Simulation summary

According to r2SCAN, orthorhombic AlVO$_4$ [Cmcm, no. 63] has an Al 3p orbital occupancy per atom of 0.6, an aluminum 3p band centre (filled states only, valence band top at zero) of -4.02 eV, a V 3d orbital occupancy per atom of 2.9, a vanadium 3d band centre (filled states only, valence band top at zero) of -3.28 eV, an O 2p orbital occupancy per atom of 4.9 and an oxygen 2p band centre (filled states only, valence band top at zero) of -2.50 eV. According to r2SCAN, tetragonal ZrFe$_4$Ga$_8$ [I4/mmm, no. 139] has a Ga 4p orbital occupancy per atom of 2.3 and a Ga 4p-band center vs. E$_F$ (occupied states) of -4.28 eV. At the r2SCAN+rVV10 level, orthorhombic C$_4$H$_6$N$_8$O$_4$ [Fdd2, no. 43] shows a C 2p orbital occupancy per atom of 2.2, a carbon 2p band centre (filled states only, valence band top at zero) of -6.21 eV, a H 1s orbital occupancy per atom of 0.6, a hydrogen 1s band centre (filled states only, valence band top at zero) of -7.28 eV, an O 2p orbital occupancy per atom of 4.4 and an oxygen 2p band centre (filled states only, valence band top at zero) of -2.96 eV. According to r2SCAN, GdZnAsO [P4/nmm] has an As 4s orbital occupancy per atom of 1.7, an arsenic 4s band centre (filled states only, valence band top at zero) of -10.85 eV, an As 4p orbital occupancy per atom of 4.5, an arsenic 4p band centre (filled states only, valence band top at zero) of -2.71 eV, an O 2p orbital occupancy per atom of 4.8 and an oxygen 2p band centre (filled states only, valence band top at zero) of -4.25 eV. At the r2SCAN level, BeP2 [P21/c] shows a P 3p orbital occupancy per atom of 3.4 and a phosphorus 3p band centre (filled states only, valence band top at zero) of -3.74 eV. According to r2SCAN, monoclinic Ta$_4$C$_3$ [C2/m, no. 12] has a Ta 5d orbital occupancy per atom of 3.8, a Ta 5d-band center vs. E$_F$ (occupied states) of -4.09 eV, a C 2p orbital occupancy per atom of 3.3 and a C 2p-band center vs. E$_F$ (occupied states) of -5.08 eV. According to r2SCAN, tetragonal SrLaRu$_2$Si$_2$ [P4mm, no. 99] has a La 5d orbital occupancy per atom of 2.2, a La 5d-band center vs. E$_F$ (occupied states) of -2.26 eV, a La 4f orbital occupancy per atom of 0.2, a La 4f-band center vs. E$_F$ (occupied states) of -1.94 eV, a Ru 4d orbital occupancy per atom of 7.5 and a Ru 4d-band center vs. E$_F$ (occupied states) of -2.64 eV. According to r2SCAN, trigonal MnMg₂LaH₈ [#164] has a H 1s orbital occupancy per atom of 1.3 and a hydrogen 1s band centre (filled states only, valence band top at zero) of -4.35 eV. At the r2SCAN level, ScZr3Ru4 [R-3m] shows a Sc 3d orbital occupancy per atom of 1.8, a Sc 3d-band center vs. E$_F$ (occupied states) of -2.18 eV, a Zr 4d orbital occupancy per atom of 2.9, a Zr 4d-band center vs. E$_F$ (occupied states) of -2.62 eV, a Ru 4d orbital occupancy per atom of 7.4 and a Ru 4d-band center vs. E$_F$ (occupied states) of -2.35 eV. According to r2SCAN+rVV10, triclinic C$_{15}$H$_{16}$O$_2$S [P$\bar{1}$, no. 2] has a S 3p orbital occupancy per atom of 3.7 and a sulfur 3p band centre (filled states only, valence band top at zero) of -3.66 eV. At the r2SCAN level, tetragonal Li$_2$AgAsO$_4$ [I$\bar{4}$2m, no. 121] shows an Ag 4d orbital occupancy per atom of 9.9, a silver 4d band centre (filled states only, valence band top at zero) of -1.66 eV, an As 4s orbital occupancy per atom of 0.5, an arsenic 4s band centre (filled states only, valence band top at zero) of -9.25 eV, an As 4p orbital occupancy per atom of 1.2 and an arsenic 4p band centre (filled states only, valence band top at zero) of -5.78 eV. At the r2SCAN level, hexagonal YNi$_2$Ga$_3$ [P6/mmm, no. 191] shows an Y 4d orbital occupancy per atom of 2.1, an Y 4d-band center vs. E$_F$ (occupied states) of -2.40 eV, a Ni 3d orbital occupancy per atom of 8.9, a Ni 3d-band center vs. E$_F$ (occupied states) of -1.91 eV, a Ga 4s orbital occupancy per atom of 1.0 and a Ga 4s-band center vs. E$_F$ (occupied states) of -7.26 eV. According to r2SCAN+U, NaCl-type CeO has a Ce 5d orbital occupancy per atom of 1.7, a Ce 5d-band center vs. E$_F$ (occupied states) of -3.48 eV, a Ce 4f orbital occupancy per atom of 1.2, a Ce 4f-band center vs. E$_F$ (occupied states) of -1.14 eV, an O 2p orbital occupancy per atom of 4.7 and an O 2p-band center vs. E$_F$ (occupied states) of -5.69 eV. At the r2SCAN level, hexagonal Ti$_4$GeN$_3$ [P6$_3$/mmc, no. 194] shows a N 2p orbital occupancy per atom of 4.2 and a N 2p-band center vs. E$_F$ (occupied states) of -5.72 eV. According to r2SCAN+U, rhombohedral RbIn$_2$PuI$_6$ [R3, no. 146] has a Pu 5f orbital occupancy per atom of 5.3, a plutonium 5f band centre (filled states only, valence band top at zero) of -1.52 eV, an I 5p orbital occupancy per atom of 5.3 and an iodine 5p band centre (filled states only, valence band top at zero) of -2.11 eV. According to r2SCAN, Au6ZnSn [C2/m] has a Sn 5p orbital occupancy per atom of 2.8 and a Sn 5p-band center vs. E$_F$ (occupied states) of -4.18 eV.